With PET-OMat-S+D3(BJ) (machine-learned potential), we obtain for Sn2GeS3Se3 (P3m1) (remark: without LO-TO splitting) a highest Γ-point phonon frequency of 333 cm-1. With PBEsol, we obtain for MgCd2ZnTe4 (R3m, no. 160) (remark: without LO-TO splitting) a highest Γ-point phonon frequency of 267 cm-1. With r2SCAN+D3(BJ), we obtain for HfSnPtSe6 (R3) (at 3 GPa) (remark: without LO-TO splitting) a highest Γ-point phonon frequency of 235 cm-1. With LDA, we obtain for caesium hexachloroniobate(V) (R-3, no. 148) (at 8 GPa) (remark: without LO-TO splitting) a highest Γ-point phonon frequency of 400 cm-1. With rVV10, we obtain for Cu2VS4 (P-42m, no. 111) (+0.8% biaxial strain in the (001) plane) (remark: without LO-TO splitting) a highest Γ-point phonon frequency of 442 cm-1. With PBEsol, we obtain for LiRhS2 (P-3m1, no. 164) (+4.5% shear strain between [0001] and [1-100]) (remark: without LO-TO splitting) a highest Γ-point phonon frequency of 347 cm-1. Calculations on RuTeSe (Pmn2_1, no. 31) with r2SCAN (remark: without LO-TO splitting) yield a highest Γ-point phonon frequency of 252 cm-1. Calculations on La3As2O (Immm, no. 71) with PBEsol (remark: without LO-TO splitting) yield a highest Γ-point phonon frequency of 216 cm-1. With r2SCAN+D3(BJ), we obtain for TaMoS3Te (P3m1, no. 156) (+2% biaxial strain in the (0001) plane) (remark: without LO-TO splitting) a highest Γ-point phonon frequency of 431 cm-1. Calculations on MnIrCoGe (F-43m, no. 216) (at 3 GPa) with PET-OMat-S (machine-learned potential) (remark: without LO-TO splitting) yield a highest Γ-point phonon frequency of 248 cm-1. With HSE06, we obtain for Sr2AlAsO6 (Fm-3m) (remark: without LO-TO splitting) a highest Γ-point phonon frequency of 818 cm-1. With r2SCAN, we obtain for Hg4SSeTe2 (P3m1) (remark: without LO-TO splitting) a highest Γ-point phonon frequency of 242 cm-1. Calculations on Cd5HgSe4Te2 (P3m1, no. 156) (+4.5% uniaxial strain along [11-20]) with PBEsol (remark: without LO-TO splitting) yield a highest Γ-point phonon frequency of 188 cm-1. With MACE-MPA-0 (machine-learned potential), we obtain for WRu2Ni (P4/mmm, no. 123) (remark: without LO-TO splitting) a highest Γ-point phonon frequency of 206 cm-1. With r2SCAN, we obtain for In3BN2P2 (P-4m2, no. 115) (+1.5% biaxial strain in the (001) plane) (remark: without LO-TO splitting) a highest Γ-point phonon frequency of 635 cm-1. Calculations on Au4CuIn (C2/m, no. 12) with PBEsol (remark: without LO-TO splitting) yield a highest Γ-point phonon frequency of 172 cm-1. Calculations on AgCuZnGeTe4 (I-4, no. 82) (+1.5% biaxial strain in the (001) plane) with r2SCAN (remark: without LO-TO splitting) yield a highest Γ-point phonon frequency of 214 cm-1. With HSEsol, we obtain for SrCaLi (P4/nmm, no. 129) (remark: without LO-TO splitting) a highest Γ-point phonon frequency of 246 cm-1. With HSE06, we obtain for Fr2AsOCl4F (I4mm) (-2.4% uniaxial strain along [001]) (remark: without LO-TO splitting) a highest Γ-point phonon frequency of 873 cm-1. Calculations on LaPtSn (P-6m2) (-3.6% biaxial strain in the (11-20) plane, other dimensions held) with PET-MAD-S 1.6 (machine-learned potential) (remark: without LO-TO splitting) yield a highest Γ-point phonon frequency of 201 cm-1. With HSE06, we obtain for SiGeO4 (P1) (at 4 GPa) (remark: without LO-TO splitting) a highest Γ-point phonon frequency of 1132 cm-1. With HSE06, we obtain for InAl4Sb3As2 (I-4m2, no. 119) (remark: without LO-TO splitting) a highest Γ-point phonon frequency of 355 cm-1. Calculations on manganese aluminum (P4/mmm, no. 123) (at 5 GPa) with HSE06 (remark: doubtful; without LO-TO splitting) yield a highest Γ-point phonon frequency of 303 cm-1. With r2SCAN, we obtain for B3N2P (Imm2) (+3.6% biaxial strain in the (100) plane, other dimensions held) (remark: without LO-TO splitting) a highest Γ-point phonon frequency of 925 cm-1. With PBEsol, we obtain for Ti3Au (P4/mmm, no. 123) (on the lattice of Ti3Cu) (remark: without LO-TO splitting) a highest Γ-point phonon frequency of 329 cm-1. Calculations on Zn2Si (Fm-3m, no. 225) (+2% biaxial strain in the (001) plane, other dimensions held) with HSE12s (remark: without LO-TO splitting) yield a highest Γ-point phonon frequency of 208 cm-1. Calculations on Ca2ZnY (P4mm, no. 99) with PET-OMAD-S (machine-learned potential) (remark: without LO-TO splitting) yield a highest Γ-point phonon frequency of 160 cm-1. With MACE-MPA-0 (machine-learned potential), we obtain for NbOsP (F-43m, no. 216) (remark: without LO-TO splitting) a highest Γ-point phonon frequency of 213 cm-1. With PBEsol, we obtain for CsPbSb (P63mc) (remark: without LO-TO splitting) a highest Γ-point phonon frequency of 140 cm-1. With LDA, we obtain for CdZn2HgSeTe3 (Cm, no. 8) (+2% biaxial strain in the (001) plane) (remark: without LO-TO splitting) a highest Γ-point phonon frequency of 186 cm-1. With PBEsol, we obtain for SiSn (P-6m2) (-2% biaxial strain in the (0001) plane) (remark: without LO-TO splitting) a highest Γ-point phonon frequency of 439 cm-1. Calculations on MnRh (Pm-3m, no. 221) with PBEsol (remark: without LO-TO splitting) yield a highest Γ-point phonon frequency of 233 cm-1.